Relaxed structures from a DFT study of Si at the coincidence interface of Cu(111) with Ta-terminated rock-salt TaN(111)

They can include metastable forms and reference structures, such as a clean host or a free molecule. Learned potentials proposed many of the starting structures, and made any amorphous part.

A slab (Cu90N27SiTa36), relaxed in r2SCAN with the first 31 atoms held:
154
Lattice="8.849 2.1896 0 -6.3207 6.5687 0 0 0 35.55" pbc="T T F"
N 3.069 7.155 13.028
N 7.215 2.768 13.059
N 2.068 4.055 13.083
N 5.17 4.877 13.058
N -0.067 6.263 13.091
N 1.239 1.227 13.166
N 4.241 1.917 13.184
N -0.879 3.367 13.219
N -2.952 5.534 13.167
Ta 1.726 5.855 14.301
Ta -3.363 7.284 14.332
Ta 0.859 2.966 14.448
Ta 3.802 3.659 14.387
Ta -1.238 5.134 14.439
Ta 4.595 6.515 14.43
Ta -0.328 8.025 14.405
Ta 2.549 8.716 14.428
Ta 6.714 4.328 14.551
Cu 2.815 2.217 16.544
Cu 1.881 4.418 16.527
Cu 0.386 6.465 16.525
Cu 2.893 6.743 16.546
Cu 5.226 2.514 16.648
Cu 4.375 4.782 16.629
Cu -4.516 6.466 16.57
Cu -1.986 6.762 16.557
Cu 0.352 1.827 16.685
Cu 7.64 2.165 16.657
Cu -0.539 4.129 16.67
Cu -2.955 4.54 16.66
Cu -2.065 2.259 17.023
Ta -1.973 2.307 6.516
Ta 0.162 0.093 6.565
Ta 3.095 0.855 6.597
Ta 5.983 1.533 6.604
Ta 0.989 3.022 6.598
Ta 3.886 3.721 6.606
Ta -4.099 4.518 6.566
Ta -1.143 5.233 6.599
Ta 1.825 5.957 6.771
N -0.332 1.806 7.838
N 5.633 3.294 7.779
N -2.41 3.966 7.845
N 0.338 4.53 7.947
N 3.698 5.44 7.871
N -4.489 6.205 7.861
N 1.379 7.847 7.859
N 2.627 2.466 7.967
N -1.63 6.894 7.968
Ta 2.208 4.315 8.974
Ta 0.203 6.406 8.978
Ta 3.047 7.135 9.137
Ta 1.234 1.208 9.245
Ta 4.442 2.147 9.249
Ta 7.236 2.853 9.248
Ta 5.263 4.906 9.248
Ta -0.885 3.35 9.287
Ta -2.941 5.559 9.256
N 3.082 0.85 10.247
N 1.027 3.057 10.322
N -1.098 5.265 10.32
N 3.733 3.795 10.463
N 1.742 5.875 10.495
N -0.267 7.945 10.477
N 4.604 6.541 10.61
N 2.519 8.708 10.62
N 6.735 4.345 10.8
Ta 5.391 3.071 11.746
Ta -4.461 6.226 11.73
Ta -0.267 1.833 11.766
Ta 2.562 2.367 11.755
Ta -2.373 4.015 11.764
Ta 0.362 4.545 11.762
Ta -1.74 6.815 11.755
Ta 3.385 5.316 11.922
Ta 1.241 7.537 11.934
Cu 1.718 5.88 18.645
Cu 1.74 1.475 18.73
Cu 4.214 1.511 18.721
Cu 3.03 3.711 18.651
Cu -0.813 5.84 18.662
Cu -3.315 5.918 18.729
Cu 4.267 5.981 18.724
Cu 0.358 8.038 18.74
Cu 2.94 8.105 18.663
Cu 0.536 3.627 18.753
Cu -0.809 1.457 18.88
Cu -2.034 3.733 18.88
Cu 5.468 3.714 18.861
Cu 2.981 5.156 20.75
Cu 0.479 0.765 20.834
Cu 2.986 0.777 20.822
Cu 1.745 2.96 20.803
Cu 4.227 2.954 20.828
Cu -4.607 5.175 20.791
Cu -2.072 5.183 20.838
Cu 0.459 5.157 20.762
Cu -0.826 7.327 20.799
Cu 1.719 7.34 20.756
Cu 6.764 2.945 20.855
Cu -0.787 2.968 20.859
Cu 5.499 5.172 20.85
Cu 2.981 6.606 22.846
Cu -2.074 2.231 22.889
Cu 0.465 2.228 22.886
Cu 2.98 2.229 22.896
Cu 5.502 2.223 22.883
Cu 8.045 2.218 22.872
Cu -3.342 4.43 22.881
Cu -0.802 4.431 22.879
Cu 1.718 4.424 22.853
Cu 4.233 4.422 22.872
Cu -4.599 6.606 22.892
Cu -2.074 6.615 22.898
Cu 0.458 6.61 22.854
Cu -0.807 1.494 24.929
Cu -2.074 3.698 24.929
Cu 0.454 3.691 24.939
Cu 2.974 3.695 24.945
Cu 5.5 3.69 24.928
Cu -0.805 5.884 24.946
Cu 1.717 5.881 24.934
Cu 4.244 5.883 24.937
Cu 0.45 8.07 24.939
Cu 2.98 8.062 24.943
Cu 1.718 1.501 24.957
Cu 4.245 1.5 24.961
Cu -3.34 5.88 24.958
Cu 0.457 0.76 26.999
Cu 2.979 0.769 27.015
Cu -0.824 2.951 26.984
Cu 1.702 2.958 27.013
Cu 4.231 2.958 27
Cu 6.769 2.973 26.984
Cu -4.601 5.138 27.014
Cu 0.449 5.141 27.005
Cu 5.518 5.144 26.984
Cu -2.073 5.158 27.001
Cu 2.986 5.151 27.003
Cu -0.807 7.348 27.013
Cu 1.709 7.344 27.004
Cu 2.964 2.229 29.045
Cu 1.726 4.418 29.039
Cu -4.601 6.594 29.045
Cu -2.071 6.617 29.045
Cu 0.445 6.597 29.038
Cu 2.971 6.617 29.039
Si -2.079 2.23 29.063
Cu 0.417 2.22 29.06
Cu 5.516 2.26 29.058
Cu 8.016 2.252 29.058
Cu -3.32 4.392 29.061
Cu -0.825 4.39 29.06
Cu 4.271 4.422 29.059

A slab (Cu90N27SiTa36), relaxed in r2SCAN with the first 31 atoms held:
154
Lattice="8.849 2.1896 0 -6.3207 6.5687 0 0 0 35.55" pbc="T T F"
N 3.069 7.155 13.028
N 7.215 2.768 13.059
N 2.068 4.055 13.083
N 5.17 4.877 13.058
N -0.067 6.263 13.091
N 1.239 1.227 13.166
N 4.241 1.917 13.184
N -0.879 3.367 13.219
N -2.952 5.534 13.167
Ta 1.726 5.855 14.301
Ta -3.363 7.284 14.332
Ta 0.859 2.966 14.448
Ta 3.802 3.659 14.387
Ta -1.238 5.134 14.439
Ta 4.595 6.515 14.43
Ta -0.328 8.025 14.405
Ta 2.549 8.716 14.428
Ta 6.714 4.328 14.551
Cu 2.815 2.217 16.544
Cu 1.881 4.418 16.527
Cu 0.386 6.465 16.525
Cu 2.893 6.743 16.546
Cu 5.226 2.514 16.648
Cu 4.375 4.782 16.629
Cu -4.516 6.466 16.57
Cu -1.986 6.762 16.557
Cu 0.352 1.827 16.685
Cu 7.64 2.165 16.657
Cu -0.539 4.129 16.67
Cu -2.955 4.54 16.66
Cu -2.065 2.259 17.023
Si 7.305 2.786 4.631
Ta 0.278 0.197 6.421
Ta -1.877 2.441 6.404
Ta 6.088 1.621 6.531
Ta -3.957 4.607 6.509
Ta 3.171 0.914 6.63
Ta 1.062 3.107 6.64
Ta -1.052 5.299 6.629
Ta 3.976 3.832 6.738
Ta 1.896 6.002 6.771
N 5.813 3.398 7.679
N 1.516 7.856 7.709
N -0.277 1.827 7.838
N 3.713 5.624 7.841
N -2.367 4.043 7.869
N -4.45 6.213 7.867
N 2.555 2.429 8.018
N 0.42 4.606 8.03
N -1.63 6.839 8.024
Ta 2.312 4.318 9.025
Ta 4.454 2.183 9.074
Ta 0.265 6.511 9.053
Ta 7.265 2.772 9.16
Ta 5.222 4.904 9.2
Ta 3.022 7.16 9.195
Ta 1.277 1.191 9.279
Ta -0.849 3.393 9.299
Ta -2.927 5.593 9.294
N 3.157 0.904 10.27
N 1.045 3.063 10.33
N -1.073 5.292 10.338
N 3.807 3.726 10.524
N -0.349 8.019 10.498
N 1.754 5.848 10.551
N 4.608 6.511 10.632
N 6.738 4.316 10.697
N 2.491 8.737 10.677
Ta -2.369 3.994 11.744
Ta -4.479 6.214 11.714
Ta -0.277 1.841 11.766
Ta 2.538 2.348 11.767
Ta 5.453 3.082 11.839
Ta 0.363 4.538 11.774
Ta -1.75 6.793 11.778
Ta 3.381 5.33 11.938
Ta 1.235 7.538 11.908
Cu 1.718 5.873 18.648
Cu 1.741 1.467 18.728
Cu 4.216 1.504 18.72
Cu 3.031 3.704 18.652
Cu -0.813 5.833 18.661
Cu -3.315 5.91 18.729
Cu 4.268 5.972 18.727
Cu 0.361 8.031 18.741
Cu 2.941 8.098 18.667
Cu 0.535 3.618 18.752
Cu -0.809 1.451 18.88
Cu -2.034 3.727 18.881
Cu 5.471 3.707 18.863
Cu 0.478 0.754 20.833
Cu 2.985 0.764 20.818
Cu 1.74 2.946 20.801
Cu 4.227 2.941 20.826
Cu 0.455 5.143 20.761
Cu 2.981 5.142 20.75
Cu -4.605 5.16 20.791
Cu -2.074 5.17 20.839
Cu -0.825 7.319 20.798
Cu 1.719 7.33 20.757
Cu 6.765 2.936 20.859
Cu -0.791 2.955 20.862
Cu 5.501 5.158 20.855
Cu 1.714 4.409 22.846
Cu 0.456 6.6 22.847
Cu 2.982 6.591 22.842
Cu -2.076 2.217 22.907
Cu 0.457 2.214 22.89
Cu 2.975 2.214 22.886
Cu 5.503 2.215 22.886
Cu 8.046 2.209 22.877
Cu -3.34 4.412 22.887
Cu -0.809 4.418 22.883
Cu 4.236 4.404 22.876
Cu -4.597 6.59 22.885
Cu -2.075 6.606 22.889
Cu 1.712 1.481 24.944
Cu 4.241 1.492 24.947
Cu 0.445 3.674 24.933
Cu 2.97 3.675 24.933
Cu -3.337 5.865 24.945
Cu -0.81 5.872 24.935
Cu 1.715 5.865 24.915
Cu 4.247 5.861 24.931
Cu 2.983 8.047 24.933
Cu 0.451 8.061 24.933
Cu -0.815 1.482 24.956
Cu -2.076 3.676 24.957
Cu 5.504 3.678 24.956
Cu 0.442 0.746 26.998
Cu 2.977 0.748 26.993
Cu -0.834 2.926 27.032
Cu 1.706 2.939 26.984
Cu 4.242 2.945 26.999
Cu 6.767 2.961 27.033
Cu -4.607 5.122 26.985
Cu -2.075 5.122 26.999
Cu 0.452 5.125 26.98
Cu 2.977 5.132 26.98
Cu 5.524 5.118 27.033
Cu -0.811 7.322 26.986
Cu 1.708 7.317 26.98
Cu 0.473 2.203 29.006
Cu 2.981 2.206 29.039
Cu 5.49 2.187 29.007
Cu 8.046 2.182 29.006
Cu -3.354 4.419 29.007
Cu -0.802 4.419 29.006
Cu 1.703 4.396 29.032
Cu 4.214 4.396 29.007
Cu -4.611 6.589 29.039
Cu -2.082 6.581 29.039
Cu 0.454 6.593 29.032
Cu 2.98 6.577 29.032

A slab (Cu91N27SiTa36), relaxed in r2SCAN with the first 31 atoms held:
155
Lattice="8.849 2.1896 0 -6.3207 6.5687 0 0 0 35.55" pbc="T T F"
N 3.069 7.155 13.028
N 7.215 2.768 13.059
N 2.068 4.055 13.083
N 5.17 4.877 13.058
N -0.067 6.263 13.091
N 1.239 1.227 13.166
N 4.241 1.917 13.184
N -0.879 3.367 13.219
N -2.952 5.534 13.167
Ta 1.726 5.855 14.301
Ta -3.363 7.284 14.332
Ta 0.859 2.966 14.448
Ta 3.802 3.659 14.387
Ta -1.238 5.134 14.439
Ta 4.595 6.515 14.43
Ta -0.328 8.025 14.405
Ta 2.549 8.716 14.428
Ta 6.714 4.328 14.551
Cu 2.815 2.217 16.544
Cu 1.881 4.418 16.527
Cu 0.386 6.465 16.525
Cu 2.893 6.743 16.546
Cu 5.226 2.514 16.648
Cu 4.375 4.782 16.629
Cu -4.516 6.466 16.57
Cu -1.986 6.762 16.557
Cu 0.352 1.827 16.685
Cu 7.64 2.165 16.657
Cu -0.539 4.129 16.67
Cu -2.955 4.54 16.66
Cu -2.065 2.259 17.023
Si 7.306 2.781 4.633
Ta 0.28 0.2 6.421
Ta -1.874 2.442 6.404
Ta 6.089 1.623 6.534
Ta -3.954 4.609 6.508
Ta 3.173 0.915 6.63
Ta 1.064 3.11 6.64
Ta -1.049 5.301 6.629
Ta 3.979 3.832 6.737
Ta 1.899 6.002 6.769
N 5.817 3.401 7.68
N 1.518 7.855 7.707
N -0.275 1.828 7.838
N 3.714 5.625 7.838
N -2.365 4.045 7.869
N -4.45 6.213 7.868
N 2.555 2.43 8.018
N 0.422 4.608 8.031
N -1.631 6.838 8.025
Ta 2.314 4.318 9.027
Ta 4.454 2.183 9.07
Ta 0.265 6.513 9.055
Ta 7.266 2.77 9.159
Ta 5.221 4.905 9.199
Ta 3.023 7.16 9.195
Ta 1.277 1.191 9.28
Ta -0.848 3.394 9.299
Ta -2.926 5.593 9.294
N 3.158 0.905 10.269
N 1.046 3.064 10.33
N -1.072 5.293 10.338
N 3.81 3.724 10.524
N -0.35 8.022 10.498
N 1.755 5.848 10.552
N 4.608 6.512 10.632
N 6.738 4.315 10.694
N 2.491 8.736 10.678
Ta -2.369 3.994 11.743
Ta -4.478 6.215 11.714
Ta -0.277 1.842 11.765
Ta 2.538 2.348 11.766
Ta 5.454 3.082 11.842
Ta 0.363 4.538 11.775
Ta -1.75 6.795 11.778
Ta 3.38 5.332 11.938
Ta 1.236 7.537 11.908
Cu 1.717 5.873 18.648
Cu 1.74 1.467 18.729
Cu 4.214 1.505 18.72
Cu 3.03 3.705 18.653
Cu -0.814 5.832 18.662
Cu -3.316 5.91 18.729
Cu 4.267 5.973 18.725
Cu 0.358 8.031 18.739
Cu 2.94 8.098 18.666
Cu 0.534 3.618 18.751
Cu -0.81 1.451 18.88
Cu -2.035 3.726 18.882
Cu 5.469 3.708 18.862
Cu 2.98 5.144 20.749
Cu 0.476 0.754 20.835
Cu 2.983 0.765 20.819
Cu 1.741 2.947 20.802
Cu 4.226 2.943 20.827
Cu 0.454 5.144 20.76
Cu -4.608 5.162 20.791
Cu -2.075 5.171 20.84
Cu -0.827 7.318 20.797
Cu 1.716 7.33 20.755
Cu 6.763 2.935 20.858
Cu -0.79 2.955 20.862
Cu 5.498 5.16 20.855
Cu 1.712 4.41 22.846
Cu 0.453 6.598 22.846
Cu 2.978 6.592 22.841
Cu -2.078 2.217 22.899
Cu 0.458 2.214 22.89
Cu 2.975 2.214 22.89
Cu 5.5 2.212 22.887
Cu 8.042 2.207 22.876
Cu -3.344 4.414 22.887
Cu -0.809 4.417 22.882
Cu 4.232 4.406 22.875
Cu -4.6 6.591 22.888
Cu -2.078 6.604 22.893
Cu -0.815 1.483 24.946
Cu -2.079 3.68 24.947
Cu 0.449 3.678 24.935
Cu 2.97 3.679 24.936
Cu 5.499 3.678 24.945
Cu -0.812 5.872 24.938
Cu 1.712 5.867 24.918
Cu 4.237 5.867 24.933
Cu 2.977 8.049 24.936
Cu 0.447 8.055 24.934
Cu 1.712 1.484 24.952
Cu 4.238 1.49 24.954
Cu -3.342 5.867 24.953
Cu 0.445 0.746 27.001
Cu 2.973 0.75 27.009
Cu -0.818 2.939 26.997
Cu 1.707 2.94 26.999
Cu 4.232 2.942 27.001
Cu 6.763 2.94 26.997
Cu -4.612 5.128 27
Cu -2.079 5.131 27.002
Cu 0.447 5.13 26.991
Cu 2.97 5.131 26.991
Cu 5.5 5.132 26.997
Cu -0.818 7.321 27
Cu 1.708 7.317 26.991
Cu -2.084 2.208 29.038
Cu 0.443 2.206 29.04
Cu 2.971 2.208 29.045
Cu 5.5 2.209 29.04
Cu 8.028 2.206 29.038
Cu -3.347 4.398 29.041
Cu -0.817 4.397 29.039
Cu 1.708 4.397 29.036
Cu 4.236 4.399 29.039
Cu -4.612 6.585 29.045
Cu -2.082 6.587 29.044
Cu 0.446 6.586 29.037
Cu 2.972 6.586 29.037

A slab (Cu91N27SiTa36), relaxed in r2SCAN with the first 31 atoms held:
155
Lattice="8.849 2.1896 0 -6.3207 6.5687 0 0 0 35.55" pbc="T T F"
N 3.069 7.155 13.028
N 7.215 2.768 13.059
N 2.068 4.055 13.083
N 5.17 4.877 13.058
N -0.067 6.263 13.091
N 1.239 1.227 13.166
N 4.241 1.917 13.184
N -0.879 3.367 13.219
N -2.952 5.534 13.167
Ta 1.726 5.855 14.301
Ta -3.363 7.284 14.332
Ta 0.859 2.966 14.448
Ta 3.802 3.659 14.387
Ta -1.238 5.134 14.439
Ta 4.595 6.515 14.43
Ta -0.328 8.025 14.405
Ta 2.549 8.716 14.428
Ta 6.714 4.328 14.551
Cu 2.815 2.217 16.544
Cu 1.881 4.418 16.527
Cu 0.386 6.465 16.525
Cu 2.893 6.743 16.546
Cu 5.226 2.514 16.648
Cu 4.375 4.782 16.629
Cu -4.516 6.466 16.57
Cu -1.986 6.762 16.557
Cu 0.352 1.827 16.685
Cu 7.64 2.165 16.657
Cu -0.539 4.129 16.67
Cu -2.955 4.54 16.66
Cu -2.065 2.259 17.023
Si 1.478 4.586 4.802
Ta -1.942 2.297 6.533
Ta 3.867 3.757 6.526
Ta 0.227 0.126 6.6
Ta 3.162 0.844 6.595
Ta 6.027 1.57 6.61
Ta 0.98 2.989 6.609
Ta -3.985 4.555 6.56
Ta -1.032 5.212 6.564
Ta 2.006 6.119 6.688
N 5.618 3.307 7.753
N 3.727 5.451 7.819
N -0.368 1.767 7.905
N 2.679 2.496 7.949
N -2.37 3.995 7.858
N -4.428 6.213 7.884
N -1.595 6.886 7.944
N 1.398 7.873 7.896
N 0.322 4.447 8.039
Ta 0.225 6.389 8.933
Ta 2.232 4.347 8.957
Ta 3.065 7.113 9.13
Ta 4.466 2.148 9.24
Ta 5.257 4.907 9.245
Ta 1.277 1.209 9.262
Ta 7.194 2.848 9.28
Ta -0.881 3.342 9.317
Ta -2.922 5.557 9.29
N 3.117 0.86 10.255
N 1.043 3.056 10.325
N -1.076 5.268 10.332
N 3.743 3.784 10.471
N 1.75 5.874 10.496
N -0.275 7.904 10.475
N 4.599 6.537 10.61
N 2.515 8.713 10.588
N 6.716 4.344 10.814
Ta -4.469 6.227 11.722
Ta -0.269 1.834 11.769
Ta 2.559 2.365 11.759
Ta 5.412 3.051 11.751
Ta -2.384 4.011 11.763
Ta 0.369 4.54 11.764
Ta -1.729 6.813 11.761
Ta 3.39 5.315 11.933
Ta 1.238 7.54 11.912
Cu 1.717 5.871 18.646
Cu 1.74 1.466 18.728
Cu 4.214 1.504 18.72
Cu 3.03 3.703 18.652
Cu -0.815 5.831 18.661
Cu -3.316 5.909 18.73
Cu 4.267 5.972 18.726
Cu 0.358 8.03 18.738
Cu 2.94 8.096 18.665
Cu 0.534 3.616 18.751
Cu -0.81 1.448 18.878
Cu -2.035 3.725 18.882
Cu 5.47 3.706 18.862
Cu 2.98 5.141 20.748
Cu 0.476 0.752 20.833
Cu 2.984 0.763 20.819
Cu 1.74 2.945 20.801
Cu 4.226 2.941 20.827
Cu 0.454 5.141 20.759
Cu -4.608 5.16 20.791
Cu -2.075 5.168 20.84
Cu -0.827 7.316 20.797
Cu 1.716 7.328 20.755
Cu 6.763 2.933 20.857
Cu -0.791 2.952 20.861
Cu 5.498 5.158 20.854
Cu 1.712 4.407 22.845
Cu 0.453 6.595 22.846
Cu 2.978 6.589 22.84
Cu -2.078 2.214 22.899
Cu 0.458 2.211 22.889
Cu 2.974 2.212 22.89
Cu 5.5 2.209 22.886
Cu 8.042 2.205 22.875
Cu -3.344 4.411 22.887
Cu -0.81 4.414 22.881
Cu 4.232 4.403 22.875
Cu -4.6 6.589 22.887
Cu -2.078 6.601 22.893
Cu -0.815 1.479 24.945
Cu -2.079 3.677 24.946
Cu 0.449 3.675 24.935
Cu 2.969 3.676 24.936
Cu 5.499 3.675 24.945
Cu -0.812 5.868 24.937
Cu 1.711 5.864 24.918
Cu 4.237 5.864 24.933
Cu 2.977 8.046 24.935
Cu 0.447 8.052 24.933
Cu 1.712 1.481 24.951
Cu 4.238 1.487 24.953
Cu -3.342 5.864 24.952
Cu 0.445 0.742 27
Cu 2.973 0.746 27.007
Cu -0.818 2.935 26.996
Cu 1.706 2.936 26.998
Cu 4.232 2.938 27.001
Cu 6.763 2.936 26.996
Cu -4.612 5.124 26.999
Cu -2.08 5.128 27.001
Cu 0.446 5.126 26.99
Cu 2.97 5.127 26.99
Cu 5.499 5.128 26.997
Cu -0.818 7.317 26.999
Cu 1.708 7.314 26.99
Cu -2.085 2.204 29.037
Cu 0.443 2.201 29.039
Cu 2.971 2.203 29.044
Cu 5.5 2.205 29.039
Cu 8.028 2.202 29.037
Cu -3.347 4.393 29.04
Cu -0.818 4.393 29.038
Cu 1.708 4.393 29.036
Cu 4.235 4.394 29.038
Cu -4.613 6.581 29.044
Cu -2.082 6.583 29.044
Cu 0.446 6.582 29.036
Cu 2.972 6.581 29.036

A slab (Cu91N27SiTa36), relaxed in r2SCAN with the first 31 atoms held:
155
Lattice="8.849 2.1896 0 -6.3207 6.5687 0 0 0 35.55" pbc="T T F"
N 3.069 7.155 13.028
N 7.215 2.768 13.059
N 2.068 4.055 13.083
N 5.17 4.877 13.058
N -0.067 6.263 13.091
N 1.239 1.227 13.166
N 4.241 1.917 13.184
N -0.879 3.367 13.219
N -2.952 5.534 13.167
Ta 1.726 5.855 14.301
Ta -3.363 7.284 14.332
Ta 0.859 2.966 14.448
Ta 3.802 3.659 14.387
Ta -1.238 5.134 14.439
Ta 4.595 6.515 14.43
Ta -0.328 8.025 14.405
Ta 2.549 8.716 14.428
Ta 6.714 4.328 14.551
Cu 2.815 2.217 16.544
Cu 1.881 4.418 16.527
Cu 0.386 6.465 16.525
Cu 2.893 6.743 16.546
Cu 5.226 2.514 16.648
Cu 4.375 4.782 16.629
Cu -4.516 6.466 16.57
Cu -1.986 6.762 16.557
Cu 0.352 1.827 16.685
Cu 7.64 2.165 16.657
Cu -0.539 4.129 16.67
Cu -2.955 4.54 16.66
Cu -2.065 2.259 17.023
Si 0.996 1.461 4.665
Ta -1.94 2.298 6.446
Ta 0.144 0.054 6.539
Ta 3.13 0.875 6.531
Ta 6.012 1.544 6.597
Ta 1.036 3.073 6.571
Ta 3.943 3.735 6.621
Ta -4.043 4.488 6.551
Ta -1.113 5.24 6.587
Ta 1.842 5.954 6.794
N -0.312 1.805 7.808
N 5.675 3.315 7.764
N -2.387 3.952 7.823
N -4.46 6.219 7.796
N 3.706 5.463 7.852
N 1.378 7.818 7.899
N 2.626 2.462 7.955
N 0.343 4.559 7.971
N -1.621 6.886 7.953
Ta 2.233 4.325 8.995
Ta 0.197 6.41 8.988
Ta 1.244 1.178 9.202
Ta 4.441 2.157 9.232
Ta 7.254 2.856 9.244
Ta 5.257 4.92 9.239
Ta -2.963 5.554 9.225
Ta 3.099 7.153 9.172
Ta -0.87 3.343 9.28
N 3.09 0.846 10.23
N 1.037 3.035 10.301
N -1.119 5.261 10.317
N 3.74 3.796 10.474
N 1.744 5.885 10.505
N -0.269 7.957 10.48
N 4.623 6.532 10.648
N 2.516 8.719 10.64
N 6.728 4.353 10.787
Ta 2.559 2.363 11.747
Ta 0.363 4.534 11.747
Ta -4.456 6.231 11.727
Ta -0.266 1.846 11.769
Ta 5.39 3.073 11.75
Ta -2.361 4.019 11.77
Ta -1.742 6.816 11.752
Ta 3.382 5.316 11.931
Ta 1.239 7.537 11.938
Cu 1.717 5.874 18.647
Cu 1.741 1.469 18.728
Cu 4.214 1.506 18.72
Cu 3.031 3.705 18.652
Cu -0.813 5.834 18.662
Cu -3.315 5.912 18.729
Cu 4.268 5.974 18.725
Cu 0.358 8.033 18.739
Cu 2.941 8.099 18.665
Cu 0.535 3.619 18.751
Cu -0.81 1.451 18.879
Cu -2.034 3.728 18.881
Cu 5.47 3.709 18.862
Cu 2.981 5.145 20.748
Cu 0.477 0.756 20.834
Cu 2.984 0.767 20.818
Cu 1.741 2.949 20.802
Cu 4.227 2.945 20.827
Cu 0.455 5.146 20.76
Cu -4.607 5.164 20.79
Cu -2.074 5.172 20.839
Cu -0.826 7.32 20.797
Cu 1.717 7.332 20.755
Cu 6.763 2.937 20.858
Cu -0.79 2.957 20.861
Cu 5.5 5.162 20.854
Cu 1.714 4.412 22.845
Cu 0.454 6.6 22.846
Cu 2.979 6.594 22.84
Cu -2.076 2.219 22.899
Cu 0.459 2.216 22.89
Cu 2.976 2.216 22.89
Cu 5.501 2.215 22.887
Cu 8.043 2.209 22.875
Cu -3.343 4.416 22.887
Cu -0.808 4.419 22.881
Cu 4.233 4.408 22.874
Cu -4.599 6.593 22.887
Cu -2.077 6.606 22.893
Cu -0.814 1.485 24.946
Cu -2.078 3.683 24.946
Cu 0.451 3.681 24.935
Cu 2.971 3.682 24.936
Cu 5.501 3.681 24.945
Cu -0.811 5.874 24.937
Cu 1.713 5.87 24.918
Cu 4.239 5.87 24.933
Cu 0.449 8.058 24.934
Cu 2.979 8.052 24.935
Cu 1.713 1.487 24.951
Cu 4.24 1.493 24.954
Cu -3.341 5.87 24.952
Cu 0.447 0.748 27
Cu 2.975 0.753 27.008
Cu -0.816 2.942 26.996
Cu 1.709 2.942 26.998
Cu 4.234 2.945 27.001
Cu 6.765 2.943 26.996
Cu -4.61 5.131 26.999
Cu -2.078 5.134 27.001
Cu 0.449 5.133 26.99
Cu 2.972 5.134 26.99
Cu 5.502 5.135 26.997
Cu -0.816 7.323 26.999
Cu 1.71 7.32 26.991
Cu -2.083 2.211 29.037
Cu 0.445 2.209 29.039
Cu 2.973 2.211 29.044
Cu 5.502 2.212 29.039
Cu 8.03 2.209 29.037
Cu -3.345 4.401 29.04
Cu -0.816 4.4 29.038
Cu 1.71 4.4 29.036
Cu 4.237 4.402 29.039
Cu -4.611 6.588 29.044
Cu -2.08 6.59 29.044
Cu 0.448 6.589 29.036
Cu 2.974 6.589 29.036
